Calculated properties

Formula & Case & Method & Remark & Flat-lying to heaped or upright conversion energy [eV] \\
\hline
5-atom Fe cluster on bare CoSi$_2$(111), ending in a Si-Co-Si trilayer & no chemical reaction with the support & r²SCAN+rVV10 & this method missed its lab check; the flat form isn't level & 1.79 \\